First-principles data

We ran LDA on InCuC4N4 (space group P-43m, #215) and found that its calculated direct gap E_g,dir is 3.237 eV. When beta-magnesium pyrovanadate is calculated with M11-L, the calculated energy band gap is 3.01 eV. When chrysene (C18H12) (1.5 GPa) is calculated with r2SCAN+D3(BJ), the direction-averaged hole mass m_h (harmonic mean) is 1.623 m₀. We ran r2SCAN50 on InS (indium monosulfide) (space group Pnnm, #58) (under uniaxial strain of +1% in the [001] direction) and found that its calculated energy band gap is 4.78 eV. In the lab, unstrained InS (orthorhombic, Pnnm) shows a band gap of 1.9 eV. When Sn2SeSO10 (space group C2) (at 6 GPa) is calculated with GGA-PBEsol, the calculated direct gap E_g,dir is 2.432 eV. When Ni4Fe3Hf2 (space group C2/m, #12) is calculated with GGA-PBEsol, the magnetic moment per atom is 0.48 μB/atom. We ran HSE on HgPb4S4Te (space group I4/m, #87) and found that its calculated energy band gap is 0.00 eV. When Ga3Ag2Ca (space group P6/mmm, #191) is calculated with r²SCAN, the formation enthalpy is -0.27 eV atom⁻¹.